Simulation summary

Formula  Symmetry  Case  Functional  Remark  Result
CaAgTaS4  Cmcm  Na substituting for Ca, 1 in 4  r²SCAN  -  lattice constant a 7.699 Å; lattice constant b 11.42 Å; lattice constant c 8.015 Å; mean distance from the doped site to its 6 nearest neighbours 2.837 Å; change in volume per atom -0.298 %
Ni3Cu2Al5  Cmmm  -  r²SCAN  -  volume 12.2 Å³ per atom
ordered Sn₀.₀₆₂₅Ge₀.₇₅Si₀.₁₈₇₅  Pm  In substituting for Ge (site 12 of 12), 1 out of 24  AM05  doubtful: it includes the strain energy of another functional's geometry  substitution energy 0.80 eV
AlMnY₃S₇  P6₃  As substituting for S (site 3 of 3), 1 out of 14  PBEsol  not the ground state; doubtful: the moment doesn't fit the electron count, so bands are partly filled on this k-mesh  net spin moment of the cell 8.5 μB; largest spin moment on one atom 3.694 μB